crystal; space group; case; theory; remark; isotropic ²⁹Si hyperfine coupling a [MHz]; axial ²⁹Si hyperfine coupling b (A∥ = a + 2b) [MHz]
beta-Si3N4; -; sulfur-on-nitrogen substitution (S_{N}), charge -2, spin 1/2, on the N site with 3 Si at a mean 1.74 Å, about C1 symmetry, nucleus: Si with 4 N at 1.70 to 1.75 Å, 5.49 Å from the atom with the most spin; HSE06; "this charge is never the stable one; the isotropic part lacks core polarization"; -19.5; -1.09
Si; -; iron-indium pair (Fe_{i}–In_{Si}), charge 0, spin 3/2, about C2v symmetry, nucleus: Si with 4 Si at 2.35 to 2.36 Å, 5.95 Å from the atom with the most spin, mean of 2 alike; PBEsol on HSE06 geometries; the isotropic part lacks core polarization; -4.91; -0.92
Si2N2O; Cmc21; C on N's site next to a vacancy of O, charge +2, spin 1/2, about C1 symmetry, nucleus: Si with 1 O at 1.61 Å, 2 N at 1.70 to 1.75 Å and 1 C at 1.80 Å, 1.8 Å from the atom with the most spin; PBEsol on HSE06 geometries; the isotropic part lacks core polarization; 28.8; -1.25
α-quartz SiO2; -; copper-carbon pair (Cu_{i}–C_{O}), charge +1, spin 1, about C1 symmetry, nucleus: Si with 3 O at 1.61 to 1.62 Å and 1 C at 1.79 Å, 1.79 Å from the atom with the most spin; HSE06; "the ground state is unsure; the isotropic part lacks core polarization"; 21.6; -1.16
4H-SiC; #186; oxygen-aluminum pair (O_{i}–Al_{Si}), 4H polytype, charge 0, spin 1/2, on the quasi-cubic site of Si, about Cs symmetry, nucleus: Si with 4 C at 1.87 to 1.89 Å, 4.48 Å from the atom with the most spin, mean of 2 alike; DD-PBE0 on HSE06 geometries; the isotropic part lacks core polarization; -10.7; -1.48